- luzonite Ga0.75Al0.25As (P-43m, #215), Cd_Al, ordered alloy: DFT-r2SCAN Bader charge of the Cd atom in charge state 0 0.52 e, Bader charge of the Cd atom in charge state -1 0.51 e
- VC (Fm-3m, #225), [111] tensile deformation with full transverse and shear relaxation: RPBE (remark: the same calculation in r2SCAN missed its lab check; in r2SCAN an instability sets in before the peak) ideal tensile strength (first maximum of the true stress) 76.3 GPa
- MeOH adsorbed on bare tetragonal SrTiO3(001), TiO2-ended, molecular adsorbate, areal density 0.83 nm⁻²: HSE06-D3//r2SCAN+rVV10 (remark: the real surface's reconstruction is left out) ΔE_ads (negative means binding) -1.12 eV
- (O2)_i in amorphous In–Ga–Zn–O (In:Ga:Zn = 1:4:1): HISS (remark: a learned potential made the glass; not checked against measurements, and a related check on crystals missed) site-to-site standard deviation of the 0/-2 thermodynamic transition level (sites beside voids) 0.28 eV, site-to-site standard deviation of the 0/-1 thermodynamic transition level (sites beside voids) 0.39 eV, site-to-site standard deviation of the -1/-2 thermodynamic transition level (sites beside voids) 0.35 eV
- the reaction HCN* → CH* + N* on Si-terminated TaSi2(10-12) precovered with 7.9 Si per nm², 1.53 nm² cell: rev-vdW-DF2 C–N distance in the transition state, breaking bond 2.17 Å, abs(ν_imag) at the TS, rigid slab 392 cm⁻¹, net Bader charge on the adsorbate in the activated complex -3.20 e, ΔE_ZPE‡ for the forward reaction -0.06 eV
- AuAl (P21/m, #11), O at a vacancy of Au near Au on Al's site, replacing one 2e Al atom whose nearest neighbor is Au at 2.61 Å, cell with β = 92°: RPBE + defect scattering theory (remark: not checked against measurements; less reliable, as a host atom has left its site; may depend on the cell's size) Δρ0,avg/c in the dilute limit 28.4 μΩ cm per at.%
- ZrSiO4 (I41/amd, #141), N_O-Y_Zr associate, charge 0, spin 1, about Cs symmetry, nucleus: N with 1 Si at 1.78 Å, 1 Zr at 2.26 Å and 1 Y at 2.69 Å, part of the defect and with the most spin: DFT-HSE06 ¹⁴N Fermi contact hyperfine constant 19.2 MHz, nitrogen-14 anisotropic hyperfine parameter (A∥ − a)/2 -20.9 MHz, CQ(¹⁴N) -5.38 MHz, quadrupolar asymmetry parameter ηQ 0.01, spin density integrated over the atom's Voronoi cell 1.696 electrons, s-projected spin magnetization within the atom's PAW sphere 0.036 electrons
- PtAl2 (Fm-3m), interstitial O, most stable site, O taken from O2 gas: r2SCAN+rVV10 on rescaled r2SCAN geometries (remark: not checked against measurements; the lowest interstitial has a host atom off its site, which may take a high barrier to reach; in the undisturbed crystal it would dissolve less, bind to vacancies more strongly and perhaps move faster) energy of solution ΔE_sol (ZPE not included) -2.45 eV, solution energy including r2SCAN zero-point energy -2.43 eV
- low-cristobalite SiO2(101) (single-silanol coverage: 4.9 nm⁻²), gain peak (mostly the bend of OH bonded to Hf and Si) in the infrared difference spectrum (after less before, reacting groups only, field normal to the surface, 20 cm-1 line width) of the step O-HfCl3* + MeOH → O-HfCl2(OMe)* + HCl (earlier: HfCl4 binds at O-H and loses Cl as HCl), simulation cell of 1.6 nm²: r2SCAN+rVV10 (remark: such values missed their lab check in r2SCAN+rVV10; the product may have lower forms) ω_harm 1058 cm⁻¹
- CH3 adsorbed on the silicon-terminated (112) face of tetragonal MoSi2 already covered with 12.1 oxygen atoms per square nanometer, A = 1.24 nm²: rev-vdW-DF2 (remark: the surface itself rearranges; the layer rearranges into a higher form than its reference, and a lower one may exist; the layer has a lower arrangement that the search missed; may include a further rebuilding of the surface) shortest adsorbate-to-substrate C–Si bond distance 1.84 Å, d(C–H) in the adsorbate 1.10 Å
- BN (F-43m, #216), Be_B-C_N associate, q = -1, C3v: RPBE at r2SCAN's lattice interatomic distance d_C–B from the defect C, averaged over 3 adjacent B atoms 1.542 Å, interatomic distance d_Be–N from the defect Be, averaged over 3 adjacent N atoms 1.625 Å
- 26.5 O per nm² adsorbed on fully H-capped Ge(110) (one H on every topmost Ge), reaction 1/2 O2(g) → O(surface), cell area 1.36 nm²: rev-vdW-DF2//r2SCAN+rVV10 (remark: r2SCAN+rVV10 missed its lab check on metals; a rebuilt layer, which a real surface needn't reach) integral reaction energy at this coverage, averaged from zero coverage -2.51 eV, ΔEr averaged over the coverage interval starting at 17.7 nm⁻² and ending at this coverage -2.30 eV
- Ti3SiC2 (P63/mmc, #194), Ge_Si: DFT-r2SCAN (remark: not checked against measurements) dissolution energy of Ge with elemental bulk Ge and Si as reference states -0.12 eV
- amorphous In-Ga-Zn oxide (In:Ga:Zn = 4:1:1), O atom (bonded to 3 In and 1 Zn; 2.62 Å from the defect) at an O vacancy (charge +2; the missing O was bonded to 3 In; nearest metals In at 2.3 Å, In at 2.5 Å, In at 2.8 Å, In at 3.0 Å and In at 3.1 Å): HSE06 on r2SCAN geometries (remark: such values missed their lab check; a learned potential made the glass) ¹⁷O NMR quadrupolar coupling parameter C_Q -3.70 MHz
- SrRuO3/t-PbTiO3 (P4mm)/SrRuO3 (001) junction with SrO-terminated electrodes at zero bias (short circuit), 17 cation planes thick, ending in TiO2, cubic perovskite SrRuO3 strained to fit the film, abrupt single-domain model, with Nb in place of all the outermost cations at its top interface, polarized away from the top interface, reached by spontaneous reversal from the opposite polarity: RPBE on r2SCAN+rVV10 geometries (remark: the same calculation in HSE06 missed its lab check; sensitive to the k-mesh; carriers spilled into the film in r2SCAN+rVV10, so barriers and fields reflect a pinned band edge, not the interface; electrons in the film probably pin an interface's barrier) n-type Schottky barrier with polarisation pointing away from the interface 0.28 eV, electron SBH at the interface on the head side of the polarization vector -0.32 eV, hole SBH at the interface on the tail side of the polarization vector 1.46 eV, hole Schottky barrier height with polarization pointing toward the interface 2.06 eV
- H-covered cubic TaN(100) at a coverage of 20.8 H atoms/nm², starting from the clean surface, cell area 0.77 nm²: RPBE//r2SCAN+rVV10 (remark: a rebuilt layer, which a real surface needn't reach; r2SCAN+rVV10's magnetism here may be an artefact; the slab may be too thin; the starting surface has a lower form) φ 4.18 eV, ΔΦ relative to the unmodified surface 1.24 eV